Computed values

According to r2SCAN, La3Ga5 [Cmcm] has a DOS(E_F) of 0.53 per eV per atom.

At the r2SCAN+rVV10 level, CsTlRuBr6 [P312] shows an E_f of -0.84 eV atom⁻¹.

At the r2SCAN level, SnTi2 [#139] shows a N(E_F) with SOC of 0.73 per eV per atom.

At the r2SCAN level, AlTi2N [#166] shows a V_zz(Ti) of 0.92 ×10²¹ V/m², a (V_xx − V_yy)/V_zz at the Ti site of 0.00, an absolute value of the nuclear quadrupole coupling constant of titanium of 5.48 MHz, a highest NQR transition frequency for Ti of 1.17 MHz, a V_zz(Al) of -4.62 ×10²¹ V/m² and a (V_xx − V_yy)/V_zz at the Al site of 0.00.

At the r2SCAN level, Ni4Y2Ge3Si [#115] shows an optical reflectivity R at 450 nm of 41 %, an optical reflectivity R at 550 nm of 41 %, an optical reflectivity R at 633 nm of 54 % and an optical reflectivity R at 650 nm of 55 %.

At the r2SCAN level, Nb2BaO4 [#57] shows an a-axis hole mass m_h,a of 0.57 m_e, a hole mass along the b-axis of 0.63 m_e and a hole effective mass along c of 0.63 m_e.

At the r2SCAN level, NiMg2Ca [#63] shows an absolute value of the nuclear quadrupole coupling constant of magnesium of 4.68 MHz, a highest NQR transition frequency for Mg of 1.24 MHz, a V_zz(Ni) of -0.83 ×10²¹ V/m², a (V_xx − V_yy)/V_zz at the Ni site of 0.90, an absolute value of the nuclear quadrupole coupling constant of nickel of 3.27 MHz and a highest NQR transition frequency for Ni of 1.84 MHz.

At the r2SCAN level, LaIr3Si7 [R-3c] shows a B/G of 1.41, a speed of longitudinal sound waves of 6.32 km s⁻¹, a shear sound velocity of 3.82 km s⁻¹, an average sound speed v_avg of 4.22 km s⁻¹, a Debye temperature T_D of 502 K and a minimum phonon thermal conductivity of 1.2 W/mK.

At the r2SCAN+U level, EuPdPb2 [Cmcm] shows a mean local plus induced spin moment per Eu atom of 7.11 μB.

At the r2SCAN+rVV10 level, PtLaSb [#156] shows a lightness (L*) of 70, a CIELAB a* of -2, a colour coordinate b* of -3 and a C* of 4.

At the r2SCAN + SOC level, C32H30N4O4 [P-1] shows an electronic band gap at the r2SCAN+SOC level of 3.55 eV.

According to r2SCAN, C14 Tc2Lu has a closest Tc–Tc contact distance of 2.56 Å and a NN Lu–Tc separation of 3.10 Å.

At the r2SCAN shifted to the HSE06 gap level, MgLaH5 [#63] shows a computed absorption onset energy minus bandgap of 0.51 eV, an optical absorption edge at 10 μm⁻¹ (direct transitions only) of 3.35 eV, an absorption coefficient at 589 nm from direct transitions of 0.00 per μm and an ideal solar cell efficiency η (thickness L = 0.5 μm, direct absorption) of 5.4 %.

According to r2SCAN, Sn3Rh4Ca2Ge [#115] has a Ge 4s PDOS per atom integrated over occupied states of 1.5, a centre of gravity of the occupied Ge 4s states with respect to the Fermi energy of -8.91 eV, a Ge 4p PDOS per atom integrated over occupied states of 2.9 and a centre of gravity of the occupied Ge 4p states with respect to the Fermi energy of -3.34 eV.

According to r2SCAN, YCuAuSi2 [I-4m2] has a modulus of elasticity in shear of 67.0 GPa, a tensile modulus of 171 GPa, a Poisson coefficient of 0.28, a ρ_calc of 7.94 g/cm^3, a modulus of hydrostatic compression of 126 GPa and a universal elastic anisotropy index of 0.25.

According to r2SCAN, Ag2Pd [#139] has a plasma energy of 7.28 eV, an RMS Fermi velocity of 9.77 ×10⁵ m/s, a product of resistivity and mean free path of 9.70 ×10⁻¹⁶ Ω m², a minimum plasma energy ħω_p of 7.24 eV, a largest principal value of ω_p of 7.30 eV and a best-axis ρλ of 9.04 ×10⁻¹⁶ Ω m².

At the r2SCAN level, InAu2Sr5 [#140] shows a volume of 35.2 Å³/atom.

At the r2SCAN level, Pt12IrRh3 [#123] shows a total magnetic moment per atom of 0.00 μB/atom.

At the r2SCAN+rVV10 level, C12H22ClNO4 [P21] shows a stiffness coefficient c44 of 9.9 GPa, a stiffness coefficient c55 of 6.7 GPa, a stiffness coefficient c66 of 8.6 GPa, a stiffness coefficient c15 of -0.2 GPa, a stiffness coefficient c25 of 0.5 GPa and a stiffness coefficient c35 of -1.7 GPa.

According to r2SCAN, ZnNi4La [#187] has a stiffness coefficient c11 of 197 GPa, a stiffness coefficient c12 of 106 GPa, a stiffness coefficient c13 of 91.0 GPa, a stiffness coefficient c33 of 257 GPa and a stiffness coefficient c44 of 55.0 GPa.

According to r2SCAN, InZn5Ba5 [#187] has an unscreened Drude plasma energy of 2.46 eV, a minimum unscreened ħω_p over polarizations of 1.45 eV, an energy of the lowest plasmon mode of 9.02 eV, a plasmonic quality factor −ε_1/ε_2 at 633 nm of 0.43, a total solar absorptance of an opaque surface of 43 % and a VLT (10 nm film) of 41 %.

According to r2SCAN, Sn3AgRh4La2 [#115] has a lightness (L*) of 78, a CIELAB a* of 1, a colour coordinate b* of 0.00 and a C* of 1.

According to r2SCAN, SnInY2 [#38] has a ρλ along the worst axis of 47.3 ×10⁻¹⁶ Ω m².

At the r2SCAN level, the Mössbauer signal from 193Ir nuclei in IrCo [#12] shows an Ir isomer shift relative to Ir metal of 0.64 mm/s.

At the r2SCAN level, CaRh6Sb4 [P-6m2] shows a N(E_F) with SOC of 0.50 per eV per atom.

According to r2SCAN + SOC, FeAsP [#31] has a hole-band spin splitting of 21 meV and a CB spin splitting of 11 meV.

At the r2SCAN shifted to the HSE06 gap level, Cu2UO2(AsO4)2 [C2/m] shows a real part of the refractive index at 589 nm with the electric field 8° off the a axis of 1.80, a refractive index at 589 nm for light polarized along b of 1.89 and an index of refraction at 589 nm almost perpendicular to the ab-plane of 1.90.

At the r2SCAN level, Sc2Ga3Al [P63/mmc] shows a volume of 17.3 Å³/atom.

At the r2SCAN shifted to the HSE06 gap level, YCm3(PO4)4 [#8] shows an optical absorption edge at 1 μm⁻¹ (direct transitions only) of 7.13 eV, a computed absorption onset energy minus bandgap of 0.11 eV, an optical absorption edge at 10 μm⁻¹ (direct transitions only) of 7.44 eV, an absorption coefficient at 589 nm from direct transitions of 0.00 per μm and an ideal solar cell efficiency η (thickness L = 0.5 μm, direct absorption) of 0.0 %.

According to r2SCAN, Rh2BaGe2 [#14] has a N_5d(E_F) of Ba in states/(eV·Ba atom) of 0.34, a N_4d(E_F) of Rh in states/(eV·Rh atom) of 0.33, a N_4s(E_F) of Ge in states/(eV·Ge atom) of 0.030 and a N_4p(E_F) of Ge in states/(eV·Ge atom) of 0.27.

At the r2SCAN level, RhBa [#62] shows a N_5d(E_F) of Ba in states/(eV·Ba atom) of 0.15 and a N_4d(E_F) of Rh in states/(eV·Rh atom) of 0.63.

According to r2SCAN, YAsS [I4/mmm] has an E_f of -1.77 eV atom⁻¹.